Computed values

DFT (PBEsol) predicts that BAlP2 (space group P3m1, no. 156) has an E_f of -0.20 eV per atom.
SCAN gives NbMoSe3Te (space group P3m1, no. 156) (remark: doubtful: it includes the strain energy of another functional's geometry) an E_f of -0.63 eV per atom.
DFT-LDA predicts that CrMnSi2 (space group Pmn21, no. 31) (remark: doubtful: it includes the strain energy of another functional's geometry) has an E_f of -0.29 eV per atom.
TPSS gives MgZnGeSb2 (space group P-6m2) (remark: doubtful: it includes the strain energy of another functional's geometry) an E_f of 0.03 eV per atom.